DFT results

## cubic Sr2Si [Fm-3m]
G0W0@r2SCAN results
electrons' onset of fast impact ionisation by G0W0: 3.03 eV
calculated band gap by G0W0, as the ionisation rates use it: 1.00 eV
holes' onset of fast impact ionisation by G0W0: 1.5 eV
lifetime of electrons 15 eV above the conduction bottom by G0W0: 0.28 fs